Simulation summary

crystal  case  functional  spontaneous polarization (half the charge switched along c) [μC/cm²]
wurtzite Al0.75Sc0.25N with Y on 8.33% of the cation sites  (0001) film at -2% biaxial strain, one quasi-random Al32Sc12Y4N48 cell, uniform polarization reversal through the layered hexagonal structure  DFT-PBEsol  120.0
wurtzite Al0.67Sc0.33N alloyed with Y at 8.33% of the cation sites  (0001) epitaxial film, biaxial strain of +2%, alloy modelled by one Al28Sc16Y4N48 SQS, spatially uniform P reversal passing through hexagonal BN-like layers  DFT-r2SCAN  87.8